{"formula": "zinc blende aluminum phosphide", "case": "biaxially strained by +3% in the (111) plane, cell otherwise fixed", "xc": "HSE", "calculated Eg^dir [eV]": 3.444, "experiment": "unstrained AlP (F-43m): smallest direct gap = 3.56 eV (300 K)"}
{"formula": "Mg2AuGaSe4", "sg": "I-42m", "case": "at 2 GPa", "xc": "HSE", "calculated Eg^dir [eV]": 1.975}
{"formula": "Pb2Sn2Se2STe", "sg": "Cm", "case": "+3% biaxial strain in the (001) plane", "xc": "r²SCAN", "calculated Eg^dir [eV]": 0.562}
{"formula": "AlB3N4", "sg": "P-4m2", "case": "P = 6 GPa", "xc": "LDA (VWN)", "calculated Eg^dir [eV]": 3.389}
{"formula": "Sn4SSe2Te", "sg": "R3m", "xc": "GGA-PBEsol", "calculated Eg^dir [eV]": 0.306}
{"formula": "half-Heusler PtScSb", "xc": "LAK", "calculated Eg^dir [eV]": 0.912}
{"formula": "Cd2Hg2SSe3", "sg": "P3m1", "xc": "TASK", "calculated Eg^dir [eV]": 0.682}
{"formula": "MgCsRbBrCl3", "sg": "I4mm", "case": "+2% isotropic strain within the (001) plane", "xc": "LAK", "calculated Eg^dir [eV]": 5.318}
{"formula": "Mg2HgBeS4", "sg": "R3m", "xc": "B3LYP", "calculated Eg^dir [eV]": 2.555, "polycrystalline shear modulus in the Voigt-Reuss-Hill approximation [GPa]": 19.63, "isotropic Young's modulus in the Voigt–Reuss–Hill (VRH) scheme [GPa]": 53.02, "elastic stiffness constant C11 [GPa]": 78.67, "elastic stiffness constant C12 [GPa]": 47.70, "elastic stiffness constant C13 [GPa]": 39.67}
{"formula": "CdLuCsBr6", "sg": "P312", "xc": "DD-r2SCANH", "calculated Eg^dir [eV]": 6.426}
{"formula": "Pb3Ge3S2Se2Te2", "sg": "Cm", "xc": "evGW0@r2SCAN", "calculated Eg^dir [eV]": 0.872}
{"formula": "Au2ScLuO6", "sg": "P2/m", "xc": "vdW-DF-C09", "remark": "doubtful: the gap is so narrow that the bands may be crossed or inverted", "calculated Eg^dir [eV]": 0.613}